Computed values

| crystal | space group | system | method | electron affinity [eV] | measured |
|---|---|---|---|---|---|
| BeO | P42/mnm | (001) surface, 8.1 Å film | DFT-PBEsol | 1.59 | BeO (P63mc): electron affinity 1.5 eV |